Simulation summary

r2SCAN+rVV10 predicts that Br on Se's site in 2H-MoSe2 in P63/mmc has a nearest-neighbor Br-Mo distance (charge state 0) of 2.61 Å, a Δr(Br) from the lattice site, q = 0 of 0.13 Å, a nearest-neighbor Br-Mo distance (charge state -1) of 2.67 Å and a Δr(Br) from the lattice site, q = -1 of 0.15 Å.